{"compound": "(0001)-oriented wurtzite AlN between shorted (111)-oriented aluminum electrodes", "system": "8 cation planes thick, fcc Al strained to fit the film, abrupt single-domain model, polarized from bottom to top, with one N vacancy in the layer of cation plane 4 from the bottom, one per 58 Å², neutral cell", "method": "PBEsol on r²SCAN+rVV10 geometries", "remark": "not checked against measurements; an electrode reconstructed", "vacancy formation energy E_f (N2 reference at 0 K, no correction) [eV]": 5.30}
{"compound": "short-circuited Ru(0001)/Pca2_1-ZrO2(111)/Ru(0001) heterostructure", "system": "6 cation planes thick, hcp Ru strained to fit the film, abrupt single-domain model, polarization counted from cubic fluorite, polarized from bottom to top, with one O vacancy just under cation plane 2 from the bottom (by its place in the cubic fluorite), on a site that is threefold in the bulk, one per 46 Å², neutral cell", "method": "RPBE on r²SCAN+rVV10 geometries", "remark": "not checked against measurements; includes a local reversal of the film's polarization; the defect may be spread over several sites; includes a slide or shear of the stack", "vacancy formation energy E_f (O2 reference at 0 K, no correction) [eV]": 4.13}
{"compound": "(0001)-oriented wurtzite AlN between shorted (110)-oriented tungsten electrodes", "system": "8 cation planes thick, bcc W strained to fit the film, abrupt single-domain model, polarized from bottom to top, with one N vacancy in the outermost layer at the bottom interface, one per 42 Å², neutral cell", "method": "PBEsol on r²SCAN+rVV10 geometries", "remark": "not checked against measurements", "vacancy formation energy E_f (N2 reference at 0 K, no correction) [eV]": 2.65}
{"compound": "shorted FeCAP made of (001)-oriented Pca21 Hf0.5Zr0.5O2 and (111)-oriented, titanium-terminated TiN electrodes", "system": "8 cation planes thick, ordered alloy, rock-salt TiN strained to fit the film, abrupt single-domain model, polarization counted from cubic fluorite, polarized from bottom to top, with one O vacancy between cation planes 2 and 3 from the bottom, on a site that is threefold in the bulk, one per 79 Å², neutral cell", "method": "PBEsol on r²SCAN+rVV10 geometries", "remark": "not checked against measurements; the film became distorted at an interface", "vacancy formation energy E_f (O2 reference at 0 K, no correction) [eV]": 6.30}
{"compound": "(0001)-oriented wurtzite Al0.67Sc0.33N between shorted (110)-oriented molybdenum electrodes", "system": "8 cation planes thick, ordered alloy with zigzag chains of the rarer cation, bcc Mo strained to fit the film, abrupt single-domain model, polarized from bottom to top, with one N vacancy in the layer of cation plane 2 from the bottom, one per 83 Å², neutral cell", "method": "LDA on r²SCAN+rVV10 geometries", "remark": "not checked against measurements", "vacancy formation energy E_f (N2 reference at 0 K, no correction) [eV]": 4.41}